compound; symmetry; system; theory; remark; average nearest-neighbor distance at the 4-coordinate Te site [Å]
MoPdTe4; P21/c; -; DFT-r2SCAN; -; 2.797
Cs2SrTe2O8; R-3m, rhombohedral; fixed Cs2SrSe2O8 cell; DFT-HSE06; doubtful: two programs disagree under PBEsol; 1.806
Mg3CdZn2Te6; Cm; -; DFT-HSE06; -; 2.760